First-principles data

Task: estimate the PBEsol on HSE06 geometries result for In on Si's site next to interstitial O in diamond cubic Si (Fd-3m) (charge 0, spin 1/2, about Cs symmetry, nucleus: Si with 4 Si at 2.35 to 2.36 Å, 7.47 Å from the atom with the most spin) (remark: the isotropic part lacks core polarization).
Answer: isotropic ²⁹Si hyperfine coupling a -19.2 MHz and axial ²⁹Si hyperfine coupling b (A∥ = a + 2b) -2.96 MHz